According to r2SCAN, the (111) surface of copper in Fm-3m (16.5 Å thick slab, relaxed (1×1) surface, cleaved between atomic layers 2.06 Å apart, Cu atom 2.04 Å below the topmost atom) has an outward relaxation relative to the bulk-terminated position of -0.02 Å, an in-plane shift Δr_∥ from the bulk lattice site of 0.00 Å, a q_Bader of 0.02 e and a nearest-neighbor Cu-Cu distance of 2.515 Å.
At the r2SCAN+rVV10 level, the reaction Cl* + aniline → NHPh* + HCl on Cl-terminated Si(100)-(2×1), one Cl per surface dimer atom (supercell area of 1.18 nm²) (remark: not checked against measurements) shows an E(adsorbed products) − E(separated reactants) of 0.11 eV, an E(separated products) − E(separated reactants) of 0.35 eV and an energy of desorption of the volatile product of 0.24 eV.
According to r2SCAN on HSE06 geometries, the V_O-V_Si complex in zircon-type hafnium silicate (charge -1, spin 1/2, about C1 symmetry, nucleus: Si with 4 O at 1.62 to 1.63 Å, 5.46 Å from the atom with the most spin) (remark: this charge is never the stable one) has an atomic spin population (Voronoi partitioning) of 0.000 electrons.
According to transition-state theory on HSE06-D3(BJ)//r2SCAN+rVV10, the reaction Mo(CO)6 → Mo(CO)5* + CO at a full inhibitor layer of methanethiol (bound by MeSH + OH* → CH3S* + H2O; 4.5 per nm²), less one molecule per cell, on OH-terminated amorphous Al2O3 (7.2 OH nm⁻²) (in-plane cell area 1.11 nm², pressure of the gas 10 Pa) (remark: not checked against measurements; from a constrained structure, not a true saddle; one patch of a glass that a learned potential made; the slab has a lower form; with estimated vibrations) has a log10 of the net rate per site in s⁻¹ at 150 °C, ignoring competing reactions of -20.4, a log10 of the net rate per site in s⁻¹ at 250 °C, ignoring competing reactions of -16.5 and a log10 of the net rate per site in s⁻¹ at 350 °C, ignoring competing reactions of -13.9.
At the r2SCAN-D4//ωB97X-D3(BJ) level, cleavage of the MoCl(CO)2–Cl bond in gas-phase MoCl2(CO)2 (remark: not checked against measurements; a ground state's spin is unsure) shows a bond dissociation energy (BDE) at 0 K of 4.20 eV.
At the r2SCAN+rVV10 level, lone rhodium adatom on suspended monolayer 1H-MoS2 with one oxygen dopant replacing an S atom of the upper face (remark: this method missed its lab check) shows a binding strength at the deepest site, measured from the isolated atom (positive if bound) of 2.99 eV, an energy at the top of the pass-through barrier, relative to the atom far from the sheet of 0.82 eV, an energy relative to bulk Rh at its deepest site of 2.80 eV, an E_TS for penetration vs. bulk Rh of 6.61 eV, an energy of the lowest-energy site referenced to the adatom on the pristine sheet of -0.01 eV and an energy at the through-sheet saddle point with respect to an adatom on the defect-free sheet of 3.81 eV.
At the transition-state theory on r2SCAN+rVV10 level, the reaction B-N + HF → B-F + H-N of one molecule with one B-N bond in a-SiBCN (8 at.% H, Si28B24N54C8H10 supercell) (at one 1.45 Å bond picked for a low transition state and for a low product, with the attacked B bonded to 3 N, and the leaving N to 1 H and 2 B at angles of 104° and 118° to the bond) (remark: not checked against measurements; the glass is a bond-switching model; this glass's gap and easiest reactions may be those of defects; may be several orders of magnitude too high; the highest of 2 saddles; the attacked bond doesn't fully break; no tunnelling or back reaction) shows a log10 rate coefficient (s⁻¹, molecule already at the bond, 25 °C) of 10.2 and a lg r at 25 °C (reaction frequency r per bond in s⁻¹, gas uptake equilibrated at 1 bar) of 10.2.
At the HSE06 on r2SCAN+rVV10 geometries level, wz-AlN:Zn,Zr with 4.17% Zn and 4.17% Zr as percentages of all cation sites (stress-free, Al44Zn2Zr2N48 SQS supercell, one configuration) (remark: this method missed its lab check) shows a calculated VBM–CBM gap (counting any defect levels) of 4.8 eV.
According to scalar-relativistic CCSD(T), a free pair of neutral sulfur and zinc atoms (energy: CM frame, scattering: classical, potential: repulsive part, state: lowest found) (remark: not checked against measurements) has a momentum-transfer cross section at 100 eV of 3.05 Å², a momentum-transfer cross section at 300 eV of 1.81 Å², a momentum-transfer cross section at 1000 eV of 0.959 Å² and a momentum-transfer cross section at 3000 eV of 0.453 Å².
According to HSE06 ΔSCF on r2SCAN+rVV10 geometries, a Si atom (in C3H9Si; bonded to 3 C, and to N of the surface) of the adsorbed product of the step N-H* + SiMe3(NMe2) → N-SiMe3* + HNMe2 on amorphous Si3N4 bearing 4.3 NH2 groups and 4.3 NH groups per square nanometer (surface coverage 0.86 nm⁻²) (remark: not checked against measurements; one small patch, and a learned potential made the glass; the surface is metastable, as it has a lower form; the product may have lower forms) has a Si 2p3/2 core-level shift relative to Si bonded to N and 3 C in gas-phase SiMe3(NMe2) of -1.36 eV.
According to rev-vdW-DF2//r2SCAN+rVV10, the etch step (*O)2SiF2 + H2O(g) → (*O)SiF2(OH) + *OH (H2O breaking the Si-O back bond; once the site has reacted with 1 HF) on hydroxylated α-cristobalite SiO2(101) surface with a single-silanol density of 4.9 OH/nm² (cell area 1.63 nm²) (remark: not checked against measurements) has an adsorption energy of the unreacted molecule (negative = exothermic) of -0.66 eV, a reaction energy from the separated reactants to the product of -0.14 eV and a minimum ΔE_rxn over the sites sampled (separated reactants → product) of -0.26 eV.
According to B2GP-PLYP-D3(BJ)//ωB97X-D3(BJ), the dissociative (e,2e) reaction of gas-phase GaI yielding Ga⁺ and atomic I (remark: not checked against measurements) has a 0 K thermochemical threshold energy of 9.46 eV.
According to RPBE ΔSCF on r2SCAN+rVV10 geometries, an F atom (in F5Mo; bonded to Mo) of the adsorbed product of the step MoF6 → MoF5* + F* on clean Al(111) surface (surface coverage 0.91 nm⁻²) (remark: its lab check passed, but had no case like this; the product may have lower forms; a charge-transfer final state, so the main line may lie higher) has a F 1s core-electron binding energy (CEBE) from E_F on a scale anchored to one measured line of 683.26 eV.
According to rev-vdW-DF2, the reaction 20 Mo(s) + Mo(CH2CHCH2)Cp(CO)2(g) → 10 Mo2C(s) + MoO2(s) + 5 H2(g) (remark: this method missed its lab check, putting depositions too far uphill) has an electronic energy of reaction of -9.21 eV, a free energy change of the reaction at 200 °C, 1 bar of each gas of -12.23 eV, a free energy change of the reaction at 300 °C, 1 bar of each gas of -12.58 eV and a free energy change of the reaction at 400 °C, 1 bar of each gas of -12.96 eV.
At the B2GP-PLYP-D3(BJ)//ωB97X-D3(BJ) level, the gas-phase dissociative electron attachment e⁻ + EtCOMe → CH3C(O)CH2 + CH3⁻ (parent molecule: 2-butanone) (remark: not checked against measurements) shows a 0 K thermochemical threshold energy of 3.55 eV.
At the scalar-relativistic Hartree-Fock level, a free pair of neutral arsenic and indium atoms (lowest unrestricted SCF solution located) (remark: unlike r2SCAN's) shows a difference between the numbers of majority- and minority-spin electrons at 0.4 Å of 2 and a difference between the numbers of majority- and minority-spin electrons at 0.7 Å of 2.
According to r2SCAN+rVV10, a full inhibitor layer of pyrrole (bound by pyrrole + OH* → C4H4N* + H2O) on OH-terminated amorphous HfO2 (6.7 OH nm⁻²) (grafting density 3.3 molecules/nm², 1.19 nm² simulation cell) (remark: one patch of a glass that a learned potential made; the full layer is unfavourable at 200 °C and 100 Pa) has a largest pinhole diameter after desorption of the least strongly bound molecule of 4.8 Å, a fractional coverage based on van der Waals radii of 0.70, a largest gap diameter of 3.3 Å and an average layer height above the surface, taken at the molecules' uppermost atoms of 2.9 Å.
According to r2SCAN+rVV10//rev-vdW-DF2, CH2CHCHCH2O(ads) on Ru(10-15) (remark: the same calculation in rev-vdW-DF2 missed its lab check) has a formation energy w.r.t. CH4(g) + H2O(g) + H2(g) of 2.29 eV.
At the r2SCAN level, an O atom (bonded to 3 In and 2 Zn; 3.03 Å from the defect) at an O vacancy (charge 0; the missing O was bonded to 3 In and 1 Zn; nearest metals In at 2.0 Å, In at 2.0 Å, In at 2.7 Å, Zn at 2.7 Å and Zn at 2.9 Å) in non-crystalline In-Zn oxide of metal composition In:Zn = 1:3 (remark: not checked against measurements; a learned potential made the glass; it may ionize in a larger cell; with the core hole its sign may differ) shows an initial-state O 1s core-level binding energy shift relative to the O average in the defect-free film of -0.14 eV and an initial-state O 1s core-level binding energy shift relative to the same atom in the defect-free structure of -0.09 eV.
According to r2SCAN+rVV10, NO/h-BN (freestanding monolayer) (not dissociated, surface concentration 0.74E14 cm-2) (remark: not checked against measurements) has an E_ad (negative values indicate attraction to the surface) of -0.15 eV.
According to r2SCAN+SOC, hexagonal Nb5Ge3 (r2SCAN lattice parameters and atomic positions) has a resistivity–mean free path product for transport along a, constant-λ approximation of 38.5 ×10⁻¹⁶ Ω m², a c-axis ρ₀λ figure of merit in the constant-mean-free-path approximation of 22.4 ×10⁻¹⁶ Ω m² and a product of bulk resistivity and electron mean free path ρ_0λ (constant λ, conductivity averaged over directions) of 31.1 ×10⁻¹⁶ Ω m².
According to HSE06, Pt_Te defect in a free-standing 2H-MoTe2 monolayer (remark: such sites, shapes and spins missed their lab check) has a nearest-neighbour Pt–Mo distance in charge state -1 of 2.59 Å, a Bader (QTAIM) charge of the Pt atom, q = -1 of -0.65 e, a nearest-neighbour Pt–Mo distance in charge state -2 of 2.55 Å and a Bader (QTAIM) charge of the Pt atom, q = -2 of -0.68 e.
At the LAK on r2SCAN geometries level, a Zn atom (bonded to 3 O; to 4 O without the defect; 1.80 Å from the defect) at an O vacancy (charge +2; the missing O was bonded to 1 In, 1 Ga and 1 Zn; nearest metals Ga at 1.8 Å, Zn at 1.8 Å, In at 2.2 Å, Zn at 2.8 Å and Zn at 3.3 Å) in underdense amorphous InGaZnO4 of density 5.53 g/cm³ (remark: such values missed their lab check; a learned potential made the glass) shows a ⁶⁷Zn NMR quadrupolar coupling parameter C_Q of 56.3 MHz.
According to TASK on r2SCAN geometries, crystalline InGaZnO4 (R3m) at a substitutional Hf doping level of 1.4×10²¹/cm³ (Ga-site fraction 11.1%) (layered Ga/Zn ordering, periodically repeated neutral impurities, r2SCAN lattice of the pure host crystal, spin-orbit coupling not included) (remark: the same calculation in HSE06 missed its lab check) has a Moss–Burstein shift from rigid-band filling of the pure host to the same electron concentration of 1.265 eV, an optical effective mass m*_opt from rigidly filling the undoped host's conduction band with as many electrons of 0.476 m0 and an unscreened plasma frequency ħω_p (rigid-band model of the undoped host, same electron density) of 1.99 eV.
At the ωB97X-D3(BJ) level, gaseous HfCp2H2⁺ (doublet, rearranged, cation of: bis(cyclopentadienyl)dihydridohafnium) shows an energy of zero-point vibrations of 5.055 eV.
According to r2SCAN, the Σ39 (752)[-111] symmetric tilt grain boundary in bcc Nb has a nearest-neighbor Nb-Nb distance (shortest) of 2.52 Å.
According to HSE06 ΔSCF on r2SCAN geometries, the C_O-Si_Zr complex in monoclinic zirconia (charge +2, on the O site with 3 Zr at 2.05 to 2.16 Å, atom: Zr with 6 O at 2.04 to 2.29 Å and 1 C at 2.44 Å, 2.2 Å from the defect) (remark: such values missed their lab check, which had only other elements) has an E_B(Zr 3d) − E_B(Zr 3d, perfect crystal) of -0.21 eV.
At the HSE06 on r2SCAN geometries level, an O atom (bonded to 3 In and 1 Ga; 3.79 Å from the defect) at interstitial H (charge +1; as a hydroxyl; nearest metals In at 2.7 Å, In at 2.7 Å, In at 2.8 Å, In at 3.0 Å and In at 3.1 Å) in amorphous In-Ga-Zn-O (In:Ga:Zn = 4:1:1) (remark: such values missed their lab check; a learned potential made the glass; the structure isn't a minimum in HSE06; includes a lasting rearrangement of the glass) shows an oxygen-17 quadrupolar coupling C_Q of -2.33 MHz.
According to optB88-vdW//rev-vdW-DF2, the reaction C6H6* → CHCHCHCHCHCH* on Al-terminated γ-TiAl(110) (remark: the same calculation in rev-vdW-DF2 missed its lab check) has an E_a from the adsorbed reactant of 1.53 eV and an E_a,app (from the gas-phase reactant) of 0.97 eV.
According to r2SCAN+rVV10, the reaction HfCl4 → HfCl3* + Cl* at a full inhibitor layer of 1-hexyne (bound by BuCCH → C6H9* + ½ H2; 5.4 per nm²) on clean W(110) surface (supercell area of 1.48 nm²) (remark: not checked against measurements; other bonds change too; the inhibitors move aside, over an unknown barrier) has an E(adsorbed products) − E(separated reactants) of 1.06 eV.
According to HSE06, amorphous In-Ga oxide (In:Ga = 1:2) (remark: a learned potential made the glass) has an In share of the LUMO of 23 %, a Ga share of the LUMO of 24 % and an O share of the LUMO of 53 %.
According to ωB97X-D3(BJ), MoBr4 + AlH(CH3)2 → MoHBr3 + Al(CH3)2Br (gas-phase ligand exchange) has a new Mo–H bond length in the first product of 1.65 Å, a Mo–H Mayer bond order in the first product (new bond) of 0.97, a Hirshfeld charge of Mo in the first product of 0.47 e, a length of the newly formed Al–Br bond in the second product of 2.27 Å, a Mayer bond index for the Al-Br bond formed in the second product of 1.12 and a q_Hirshfeld(Al) in product 2 of 0.55 e.